DFT results

K2PuBr4Cl2 (C2/m) by r²SCAN+U -> bromine 4p band centre (filled states only, valence band top at zero) -1.08 eV, number of 3p electrons per chlorine atom in filled states 5.4, chlorine 3p band centre (filled states only, valence band top at zero) -1.64 eV
Cs3Tb3NpS8 (R-3m) by r²SCAN+rVV10 -> Np–S nearest-neighbor distance 2.72 Å, Tb–S nearest-neighbor distance 2.76 Å, Cs–S nearest-neighbor distance 3.48 Å
Rb3FeF6 (Fm-3m) by r²SCAN+U -> EFG Vzz (Fe) 0.00 ×10²¹ V/m², EFG Vzz (F) 4.81 ×10²¹ V/m², F-site field-gradient asymmetry parameter 0.00
Pd2CuZn3 (P-3m1) by DFT-r2SCAN -> EFG Vzz (Cu) 0.24 ×10²¹ V/m², Cu-site field-gradient asymmetry parameter 0.00, absolute value of the nuclear quadrupole coupling constant of copper 1.28 MHz, highest-frequency Cu NQR line 0.642 MHz